DFT results

compound & space group & method & result \\
\hline
magnesium rhodium germanide Mg$_{2}$RhGe & P6$_{3}$/mmc & r2SCAN+rVV10 & ρ 5.43 g/cc; formation energy ΔE$_{cp}$ relative to the most competing phases -6 meV per atom; cohesive energy 3.89 eV atom⁻¹; density of states at the Fermi energy 0.25 per eV per atom \\
ZrSbO$_{4}$ & P$\bar{1}$ & r²SCAN & ρ 5.97 g/cc; formation energy ΔE$_{cp}$ relative to the most competing phases 73 meV per atom; cohesive energy 5.81 eV atom⁻¹ \\
Zr$_{3}$C$_{2}$H & P$\bar{3}$m1 & r²SCAN & ρ 6.37 g/cc; formation energy ΔE$_{cp}$ relative to the most competing phases 79 meV per atom; cohesive energy 6.62 eV atom⁻¹; density of states at the Fermi energy 0.38 per eV per atom \\
MgCu2-type YbNi$_{2}$ & - & r²SCAN & ρ 11.01 g/cc; formation energy ΔE$_{cp}$ relative to the most competing phases -35 meV per atom; cohesive energy 4.09 eV atom⁻¹; density of states at the Fermi energy 1.66 per eV per atom \\